GGA-PBE run on TaNbMo2 (space group P2/m) finished: average of the 8 shortest interatomic distances from the Nb site = 2.796 Å